DFT results

At the PBEsol level, CdS (cadmium sulphide) (P6_3mc) (started as P63mc) shows a density of 4.835 g/cm³, a mean distance to the nearest neighbour of 2.525 Å, a lattice constant a of 4.127 Å, a lattice constant c of 13.46 Å and a shortest distance from Cd to another atom of 2.524 Å. Measurements on CdS (greenockite, P63mc) find a density of 4.9 g/cm³ (298 K, specific gravity).
At the r2SCAN level, Ga12Ni3CuNb8 (R-3m) shows a density of 8.620 g/cm³, a mean distance to the nearest neighbour of 2.587 Å, a lattice constant a of 10.13 Å, a lattice constant c of 11.82 Å and a mean distance from the Ga site to its first shell of neighbours of 2.641 Å.
At the r2SCAN level, ordered In0.2Ga0.8Sb0.4As0.6 (Imm2) shows a density of 5.450 g/cm³, a mean distance to the nearest neighbour of 2.548 Å, a lattice constant a of 4.196 Å, a lattice constant b of 4.207 Å, a lattice constant c of 29.75 Å and a mean distance from the Sb site to its 4 nearest neighbours of 2.659 Å.
According to PBEsol, Heusler Co2MnGe (+1.5% biaxial strain in the (001) plane) has a density of 8.912 g/cm³, a mean distance to the nearest neighbour of 2.459 Å, a shortest distance from Ge to its first shell of neighbours of 2.459 Å, a longest distance from Ge to its first shell of neighbours of 2.459 Å and a strain normal to the (001) plane of -1.714 %.
At the PBEsol level, TiTaFeCo (F-43m) (-3% biaxial strain in the (001) plane) shows a density of 10.94 g/cm³, a mean distance to the nearest neighbour of 2.571 Å, a shortest distance from Ti to its first shell of neighbours of 2.571 Å, a longest distance from Ti to its first shell of neighbours of 2.571 Å and a strain normal to the (001) plane of 4.345 %.
At the PBEsol level, ThNa2F6 (Immm) shows a density of 5.011 g/cm³, a mean distance to the nearest neighbour of 2.314 Å, a lattice constant a of 4.046 Å, a lattice constant b of 5.557 Å, a lattice constant c of 11.55 Å and a mean distance from the Th site to its 8 nearest neighbours of 2.323 Å.
At the PBEsol level, CePtNi3Pd (Imma) shows a density of 11.41 g/cm³, a mean distance to the nearest neighbour of 2.553 Å, a lattice constant a of 8.105 Å, a lattice constant b of 8.909 Å, a lattice constant c of 4.981 Å and a mean distance from the Ce site to its 18 nearest neighbours of 3.136 Å.
At the r2SCAN level, MoNi9As2 (P4/mmm) shows a density of 9.392 g/cm³, a mean distance to the nearest neighbour of 2.506 Å, a lattice constant a of 3.556 Å, a lattice constant c of 10.82 Å and a mean distance from the As site to its 12 nearest neighbours of 2.531 Å.
According to r2SCAN, PbCu2Zr (P6_3/mmc) has a density of 10.00 g/cm³, a mean distance to the nearest neighbour of 2.583 Å, a lattice constant a of 4.363 Å, a lattice constant c of 8.569 Å and a mean distance from the Pb site to its 6 nearest neighbours of 2.685 Å.
According to PBEsol, AuMn3V2 (P6_3/mmc) has a density of 10.21 g/cm³, a mean distance to the nearest neighbour of 2.388 Å, a lattice constant a of 4.630 Å, a lattice constant c of 8.124 Å and a mean distance from the V site to its 16 nearest neighbours of 2.809 Å.
At the r2SCAN+rVV10 level, CrMn2Te6 (C2/m) shows a density of 6.475 g/cm³, a mean distance to the nearest neighbour of 2.702 Å, a lattice constant a of 13.85 Å, a lattice constant b of 3.897 Å, a lattice constant c of 9.029 Å and a β of the conventional cell of 102.5 °.
According to PBEsol, LiMgSrSi2 (P4_2/mmc) has a density of 2.747 g/cm³, a mean distance to the nearest neighbour of 2.683 Å, a lattice constant a of 4.360 Å, a lattice constant c of 11.13 Å and a mean distance from the Li site to its 4 nearest neighbours of 2.709 Å.